First-principles data

Crystal	Case	Theory	Remark	Quadrupole coupling C_Q of ¹⁷O [MHz]
low-density amorphous structure of InGaZnO₄ at 5.24 grams per cubic centimetre	O atom (bonded to 2 Ga and 1 Zn; 2.63 Å from the defect) at an O vacancy holding one H (charge -1; as H on metal; the missing O was bonded to 2 Ga and 1 Zn; nearest metals Ga at 1.8 Å, Ga at 1.9 Å, Zn at 2.4 Å, Zn at 3.1 Å and Zn at 3.3 Å)	LAK on r2SCAN geometries	such values missed their lab check; a learned potential made the glass; metals trap two of the electrons, and in HSE06 such forms are almost never as stable as charge +1	5.05